Simulation summary

Task: estimate the DFT (r2SCAN) result for Ti3Ta3Al2C4 [P3m1].
Answer: density of states N(E) averaged over approximately EF ± 0.4 eV 0.296 states/eV per atom

Task: estimate the DFT (r2SCAN) result for Li4CaSb2 [R-3m, No. 166].
Answer: calculated minimum vertical band gap 2.031 eV

Q: What does r2SCAN+rVV10 give for CuAg2In [I4/mmm, No. 139]?
A: The formation enthalpy is 0.0 eV/atom.

Q: What does DFT (PBEsol) give for K2AuCuSe2 [C2/m, No. 12]?
A: The formation enthalpy is -0.7 eV/atom.

Task: estimate the PBEsol+DMFT result for ScRhPt2 [P4/mmm, No. 123].
Answer: maximum dynamically screened moment of a d shell in the paramagnetic state 0.116 μB, maximum instantaneous local moment of a d shell 1.216 μB and quasiparticle mass enhancement 1/Z 1.077

Q: What does PET-OMat-S (machine-learned potential) give for RhPdO2 [R-3m] (-1% uniaxial strain along [11-20])?
A: The cell volume per atom is 12 Å3/atom.

Task: estimate the DFT (r2SCAN) result for Ga4AlBAs6 [P3m1, No. 156].
Answer: lowest zone-center optical phonon frequency (negative if imaginary) 42.61 cm^-1, orientation-averaged phonon thermal conductivity at 300 K 17.63 W m-1 K-1, 300 K lattice thermal conductivity (LTC) transverse to the c axis 19.32 W m-1 K-1 and directionally averaged lattice thermal conductivity at 300 K without isotope scattering 17.91 W m-1 K-1

Task: estimate the DFT (r2SCAN) result for WRh2Ni [I4/mmm].
Answer: mass density 13.91 g/cm3, average distance from each atom to its closest neighbor 2.649 Å, unit-cell edge length a 3.816 Å, lattice parameter c 7.347 Å and average nearest-neighbor distance at the 12-coordinate Rh site 2.665 Å

Task: estimate the DFT (PBEsol) result for Pd5Ag4 [I4/mmm, No. 139].
Answer: B0 163 GPa

Q: What does HISS give for LaBr2Cl [Cmcm, No. 63] (remark: doubtful)?
A: The reciprocal of the direction-averaged inverse hole effective mass is 0.833 m_0.

Q: What does rVV10 give for TaMoSSe3 [P3m1, No. 156]?
A: The formation enthalpy is -0.7 eV/atom.

Task: estimate the Stillinger-Weber (force field) result for ordered Cd0.6Hg0.4Te [I-4m2, No. 119].
Answer: lowest zone-center optical phonon frequency (negative if imaginary) 34.86 cm^-1